Compound & Symmetry & System & Functional & Result \\
\hline
rhombohedral Y$_{2}$TiSnO$_{6}$ & No. 148 & - & r2SCAN+rVV10 & volume 14.5 Å³/atom \\
monoclinic CaCu$_{3}$SnTc$_{3}$O$_{12}$ & No. 11 & - & r2SCAN+U & shear modulus 99 GPa; Young's modulus 258 GPa \\
LiFeO2 & P41212 & - & r2SCAN+U & net magnetic moment 0.00 μB/atom \\
orthorhombic Ti$_{2}$RhCu$_{2}$Ge$_{2}$Si$_{2}$ & No. 59 & - & DFT-r2SCAN & volume 14.9 Å³/atom \\
cubic Mn$_{6}$GaSiC$_{2}$ & No. 225 & double counting: fixed, bands: r2scan, kelvin: 600 & r2SCAN+DMFT at 600 K with a fixed double counting & magnetic ions' share of the states at the poorer edge of the gap by DMFT, taken as 0 if there is no gap or a wide band sets it 0.00 % \\
rhombohedral Zn$_{5}$N$_{3}$ & No. 166 & - & r2SCAN+rVV10 & density 5.90 g/cm³; energy above competing phases 48 meV/atom; cohesive energy 2.87 eV/atom; states at Fermi level 0.14 per eV per atom \\
orthorhombic FeCo$_{2}$Os & No. 63 & - & DFT-PBEsol & largest atomic moment 1.43 μB; magnetisation 0.00 T; size of the spin polarisation at Fermi level 0.00 %; lead of parallel spins over the best other order -38 meV per magnetic atom \\
Mg3Ni3Fe2O9 & P31m & - & r2SCAN+U & formation energy -1.97 eV/atom \\
orthorhombic SrAgAl & No. 44 & - & DFT-r2SCAN & net magnetic moment 0.00 μB/atom \\
monoclinic CuMgCoO$_{3}$ & No. 14 & - & r2SCAN+U & calculated band gap 0.84 eV \\
orthorhombic Zn$_{3}$O$_{2}$ & No. 36 & - & DFT-r2SCAN & formation energy -1.26 eV/atom \\
tetragonal Cu$_{2}$SiO$_{4}$ & No. 122 & - & r2SCAN+U & largest atomic moment 0.72 μB; magnetisation 0.00 T; lead of parallel spins over the best other order -36 meV per magnetic atom \\